cobalt metal in Fm-3m, {100}-microfaceted close-packed step (A step) on the (111) surface, vicinal model: unreconstructed (557), single-height steps, terrace width = 12.0 Å
functional: LDA on rescaled PBEsol geometries
remark: such dipoles came out smaller than the few measured ones
dipole moment per step-edge period μ_step (positive for a work function decrease): 0.204 D